Calculated properties

* trigonal Eu2H3I (P-3m1, No. 164): PBEsol C44 29.05 GPa, largest atomic spin magnetic moment 6.660 Bohr magnetons, Poisson's ratio (Hill) 0.239, longitudinal acoustic velocity (polycrystalline average) 3.356 km s⁻¹, S-wave velocity of the polycrystalline material 1.966 km s⁻¹, θD from the mean sound velocity 251.7 K
* Pt2NiZn (Pmmm), spins ferromagnetic: r²SCAN mean density of states in a window of roughly ±0.4 eV centred on EF 0.667 states/eV per atom, spin polarisation of the electronic states near the Fermi level -57.20 %, largest atomic spin magnetic moment 1.000 Bohr magnetons